- cassiterite (SnO2), F–Ga complex (F_O–Ga_Sn), charge +1, spin 1/2, about Cs symmetry, nucleus: Sn with 6 O at 2.02 to 2.21 Å, 2.21 Å from the atom with the most spin: HSE (remark: the isotropic part lacks core polarization) smallest-magnitude principal value of the ¹¹⁹Sn hyperfine tensor 100 MHz, intermediate-magnitude principal component of the tin-119 hyperfine interaction 105 MHz, largest-magnitude principal value of the ¹¹⁹Sn hyperfine tensor 121 MHz
- wurtzite GaN (P6_3mc, hexagonal), Sn–vacancy complex (Sn_Ga–V_N), charge +1, spin 1/2, about C1 symmetry, nucleus: Sn with 3 N at 2.10 to 2.13 Å, part of the defect, 3.04 Å from the atom with the most spin: HSE (remark: the isotropic part lacks core polarization) smallest-magnitude principal value of the ¹¹⁹Sn hyperfine tensor -1079 MHz, intermediate-magnitude principal component of the tin-119 hyperfine interaction -1123 MHz, largest-magnitude principal value of the ¹¹⁹Sn hyperfine tensor -1461 MHz